Crystal & Case & Functional & Remark & Work function Φ [eV] \\
\hline
Hf2S3Te & neutral S vacancy (site 1 of 3) in a sheet, 36-atom cell & hybrid DFT (HSE06) & doubtful & 4.55 \\